Formula	Space group	Functional	Mean separation ⟨d⟩ between gold and its 6 closest neighbors [Å]	Mean separation ⟨d⟩ between cobalt and its 6 closest neighbors [Å]
Ni₄Co₂AuIn₃	Pm	r²SCAN	2.706	2.535